First-principles data

With r2SCAN+rVV10, we obtain for the reaction O-AlMeCl* + N2O → O-AlCl(OMe)* + N2 (oxidant's insertion; following O-H* + AlMe2Cl → O-AlMeCl* + CH4; the grafted Al is bonded to one O and one OH of the surface) on α-cristobalite SiO2(101) surface with 4.9 single silanol groups/nm² (in-plane supercell area of 1.63 nm²) a net Hirshfeld charge on the reacting C centre at the saddle point of -0.19 e, a net Hirshfeld charge on the reacting N centre at the saddle point of 0.15 e, a net Hirshfeld charge on the reacting O centre at the saddle point of -0.14 e, an E_HOMO (slab, vs. vacuum, after reaction, any gas product removed) of -7.39 eV and a vacuum-referenced LUMO level of the slab after the step and desorption of any gaseous product of -1.70 eV.
Calculations on an In atom (with a share of the trapped electrons; neighbours O at 2.10, 2.20, 2.33 and 2.42 Å; nearest metal In at 2.78 Å; 1.88 Å from the defect) at an O vacancy (charge 0; the missing O was bonded to 3 In and 1 Ga; nearest metals In at 1.9 Å, In at 2.1 Å, In at 2.3 Å, Ga at 2.9 Å and Zn at 3.3 Å) in amorphous 3:1:2 indium-gallium-zinc oxide with r²SCAN (remark: not checked against measurements; a learned potential made the glass; with the core hole its sign may differ) yield an initial-state indium 1s core-electron binding energy minus its mean value in the film without defects of 0.38 eV and an initial-state ΔBE(In 1s) vs. the same atom without the defect of -0.03 eV.
With r2SCAN+rVV10, we obtain for an MFM capacitor at 0 V (ferroelectric: tetragonal P4mm PbZr0.5Ti0.5O3 (001), both electrodes: V (001)) (16 cation planes thick, ending in (Zr,Ti)O2 below and PbO above, ordered alloy, bcc V strained to fit the film, single domain) (remark: not checked against measurements; the electrode is strained by up to 5.3%; an interface reacted; carriers spilled into the film in r2SCAN+rVV10, so barriers and fields reflect a pinned band edge, not the interface) a top-electrode voltage needed to cancel the built-in energy bias between the two polarities, to first order of -0.43 V.
Calculations on silicon on the phosphorus sublattice at the P core of an undissociated 60° perfect dislocation in GaP (F-43m) (Burgers vector 1/2⟨110⟩, line along ⟨110⟩, glide plane (111), core structure: glide set, with a 5/7 ring and a single period, one defect per 15.4 Å of line) with r²SCAN (remark: not checked against measurements) yield a 0/-1 charge-state transition energy in the bulk crystal, away from the dislocation, referenced to the bulk valence band edge of 0.08 eV.
Calculations on gaseous As(NEt2)2(OH) (name: bis(diethylamino)(hydroxy)arsine) with ωB97M-V without VV10//ωB97X-D3(BJ) (remark: not checked against measurements) yield a mean electronic polarisability at zero frequency of 22.6 Å³.
With LAK with a full core hole on r2SCAN geometries, we obtain for an O atom (neighbours Ga at 1.92 Å (which has 5 O), In at 2.08 Å (4 O), Zn at 2.09 Å (5 O), In at 2.22 Å (6 O)) in amorphous 3:1:1 indium-gallium-zinc oxide (pristine structure from quench run 8, 1 eV line broadening, absolute energy scale set by the measured peak of ZnO) (remark: such values missed their lab check; a learned potential made the glass) an O K-edge absorption threshold (taken at a cross-section of 0.25 Mb) of 531.95 eV, an O K-edge XAS centroid (528–548 eV) of 538.43 eV, a position of the 1st of 3 absorption peaks at the O K edge of 535.2 eV, a position of the 2nd of 3 oxygen K-edge absorption peaks of 537.3 eV and an O K-edge absorption peak energy (3rd of 3 peaks) of 542.3 eV.
With HSE06 (relaxed in HSE06) + transition-state theory with r2SCAN prefactors, we obtain for H interstitial in amorphous In-Ga-Zn-O (In:Ga:Zn = 1:3:2) (site mean) (remark: a learned potential made the glass; not checked against measurements; in r2SCAN it would probably ionise first at some sites; leaves out hops that are too fast for the theory, which lowers the mean) a log₁₀ Γ (Γ in s⁻¹), minimum-barrier H hop between metal sites, charge -1, T = 400 °C of 6.7.
Calculations on a F_{i} center in beta-SiC (net charge -1 e) with HSE06 (partly with r2SCAN force constants) + T-matrix (remark: not checked against measurements; the defect's scattering is probably a little low; a charged defect's resonance can depend on the cell's size) yield a lowest phonon scattering resonance frequency (sharp or broad) from phase-shift analysis of 13 THz.
Calculations on a C atom (in C10H24N3W; bonded to 3 H and N; one of 2 alike) of the adsorbed product of the step O-H* + W(NtBu)2(NMe2)2 → O-W(NtBu)2(NMe2)* + HNMe2 on hydroxylated α-Al2O3(0001) surface with 15.3 bridging OH groups per nm² (areal coverage of 0.73 per square nanometer) with r2SCAN ΔSCF on r2SCAN+rVV10 geometries (remark: not checked against measurements; the product may have lower forms) yield a ΔBE C 1s (ref. C bonded to 3 H and N in gaseous W(NtBu)2(NMe2)2) of -1.40 eV, an initial-state part of the C 1s shift (relative to C bonded to 3 H and N in gaseous W(NtBu)2(NMe2)2) of -0.61 eV and a final-state (screening) part of the C 1s shift (relative to C bonded to 3 H and N in gaseous W(NtBu)2(NMe2)2) of -0.79 eV.
Calculations on interstitial H in amorphous In-Al-Zn oxide (In:Al:Zn = 3:1:2) (charge -1, with H bonded to In at 1.79 Å, and 2.56 Å from the nearest O) with r²SCAN (remark: a learned potential made the glass; this method's wavenumbers just missed their lab check) yield a highest hydrogen mode frequency, harmonic of 1531 cm^-1 and a net atomic charge of H from Bader analysis of -0.42 e.
With ωB97X-D3(BJ), we obtain for gaseous As(NEtMe)2(OH) (name: bis(ethylmethylamino)(hydroxy)arsine) an E_ZPE of 6.460 eV.
Calculations on Hf(CH3)* + H* → Hf* + CH4* on Hf/N-terminated HfN(100) with harmonic transition-state theory on r2SCAN+rVV10//rev-vdW-DF2 (remark: the same calculation in rev-vdW-DF2 missed its lab check on barriers; the saddle is only one stage's, and another may be higher; DFT didn't follow the whole path) yield a common logarithm of the rate constant of the back reaction in s⁻¹ per site, at 300 °C and unit coverages of 11.3.
Calculations on a Hf_{Si}-V_{N} pair in β-Si3N4 (on N bonded to 3 Si at 1.73 Å on average, magnetization 0 μB per cell at charge +1 and 1 μB per cell at charge 0) with r²SCAN (remark: this method missed its lab check) yield a (+/0) CTL above the VBM of 1.53 eV and a (+/0) CTL below the CBM of 3.45 eV.
With r²SCAN, we obtain for the O atom (of those within 4 Å) whose 1s level changes most at an O vacancy (charge 0) in amorphous indium-zinc oxide (5:1 In:Zn) (remark: such values missed their lab check; a learned potential made the glass; most sites may ionize in a larger cell; some sites aren't minima in HSE06; some sites include a lasting rearrangement of the glass) a ¹⁷O C_Q magnitude (mean of 21 sites) of 2.98 MHz, a 21-site minimum of the magnitude of C_Q = eQV_zz/h for O-17 of 0.65 MHz, a maximum magnitude of the ¹⁷O quadrupolar coupling constant C_Q over 21 sites of 5.48 MHz, a ¹⁷O NQCC (C_Q) magnitude scatter (1σ, N = 21 sites) of 1.51 MHz, an average absolute ¹⁷O quadrupole coupling constant C_Q for the 3 sites where O is bonded to 2 In and 2 Zn of 2.94 MHz and a mean magnitude of the nuclear quadrupole coupling constant C_Q of ¹⁷O over the 4 sites bonded to 3 In of 4.54 MHz.
Calculations on the band of the wag of CH2 bonded to C and O (mixed with the umbrella of CH3 bonded to C; 3 modes per cell) at the reacting site after the step O-H* + Si(OEt)4 → O-Si(OEt)3* + EtOH on amorphous InGaZnO4 surface with 6.9 OH groups per nm² (in-plane cell area of 1.2 nm²) with GGA-PBEsol (remark: not checked against measurements; one small patch, and a learned potential made the glass; the product may have lower forms) yield a surface-normal component of the infrared intensity per cell of 3.1 km/mol.
Calculations on an In atom (bonded to 5 O; 2.54 Å from the defect) at interstitial H (charge -1; as a hydroxyl; nearest metals Ga at 2.3 Å, Ga at 2.5 Å, In at 2.5 Å, In at 3.2 Å and In at 3.2 Å) in amorphous In-Ga oxide (In:Ga = 1:1) with HSE06 on r2SCAN geometries (remark: such values missed their lab check, which had only other elements; a learned potential made the glass; metals trap two of the electrons, and in HSE06 such forms are almost never as stable as charge +1; includes a lasting rearrangement of the glass) yield a ¹¹⁵In quadrupolar coupling constant C_Q of 230 MHz.